* titanium arsenide (TiAs) (space group Fm-3m, #225): r²SCAN+rVV10 density ρ 5.92 g cm⁻³, signed distance to the hull of all other phases (positive above) 99 meV atom⁻¹, E_coh 4.97 eV atom⁻¹, density of states at the Fermi level 0.62 per eV per atom
* CrAlNiLi2O5 (space group R3m, #160): r²SCAN+U density ρ 4.44 g cm⁻³, signed distance to the hull of all other phases (positive above) 66 meV atom⁻¹
* ScCuLi2N2 (space group R-3m, #166): DFT (PBEsol) density ρ 4.10 g cm⁻³, signed distance to the hull of all other phases (positive above) 134 meV atom⁻¹
* Y3B2 (space group Pmma, #51): r2SCAN meta-GGA density ρ 4.58 g cm⁻³, signed distance to the hull of all other phases (positive above) 19 meV atom⁻¹, E_coh 5.31 eV atom⁻¹, density of states at the Fermi level 0.51 per eV per atom